DFT results

formula; symmetry; system; method; remark; phonon frequency at 50% thermal conductivity accumulation [THz]; phonon mean-free-path threshold below which 50% of heat conduction occurs [nm]
3C-SiC; -; point defect Cl_C, charge +3, no free-carrier scattering, 1e20 defects/cm³, 300 K, relaxation-time approximation; r2SCAN + T-matrix and Boltzmann transport; "this method missed its lab check on dopants that give free carriers; the defect's scattering is probably a little low; may not be converged in the phonon mesh"; 2.7; 1300
β-Ga2O3; C2/m; Hf on Ga's site, octahedral Ga site, charge +1, no free-carrier scattering, 1e20 defects/cm³, 300 K, relaxation-time approximation; PBEsol (partly with r2SCAN force constants) + T-matrix and Boltzmann transport; "the same calculation in r2SCAN missed its lab check on dopants that give free carriers; the defect's scattering is probably a little low"; 2.0; 51
rhombohedral ZnInGaO₄; R3m; point defect Li_Zn, ordered model, charge -1, no free-carrier scattering, 1e20 defects/cm³, 300 K, relaxation-time approximation; PBEsol (partly with r2SCAN force constants) + T-matrix and Boltzmann transport; "the same calculation in r2SCAN missed its lab check on dopants that give free carriers; the defect's scattering is probably a little low; the real, disordered material conducts heat much less well"; 1.5; 230
diamond (C); -; point defect Mgᵢ, charge +2, no free-carrier scattering, 1e20 defects/cm³, 300 K, relaxation-time approximation; HSE06 (partly with r2SCAN force constants) + T-matrix and Boltzmann transport; "the same calculation in r2SCAN missed its lab check on dopants that give free carriers; from a small supercell, whose images affect the defect strongly"; 4.4; 3300
w-AlN; -; point defect Au_Al, charge +1, 3 unpaired electrons, no free-carrier scattering, 1e20 defects/cm³, 300 K, relaxation-time approximation; r2SCAN + T-matrix and Boltzmann transport; "this method missed its lab check on dopants that give free carriers; the defect's scattering is probably a little low; leaves out scattering by the defect's spin or reorientation"; 6.5; 71
wurtzite GaN; -; point defect Gd_Ga, neutral, 1e20 defects/cm³, 300 K, relaxation-time approximation; HSE06 (partly with r2SCAN force constants) + T-matrix and Boltzmann transport; "the same calculation in r2SCAN missed its lab check; from a small supercell, whose images affect the defect strongly"; 2.9; 140
zinc-blende GaP; F-43m; point defect Sn_Ga, charge +1, no free-carrier scattering, 1e20 defects/cm³, 300 K, relaxation-time approximation; r2SCAN + T-matrix and Boltzmann transport; "this method missed its lab check on dopants that give free carriers; the defect's scattering is probably a little low"; 1.7; 610
alpha-Al₂O₃; R-3c; point defect C_O, charge -1, 1 unpaired electron, no free-carrier scattering, 1e20 defects/cm³, 300 K, relaxation-time approximation; HSE06 (partly with r2SCAN force constants) + T-matrix and Boltzmann transport; "the same calculation in r2SCAN missed its lab check on dopants that give free carriers; the defect's scattering is probably a little low; leaves out scattering by the defect's spin or reorientation"; 4.7; 55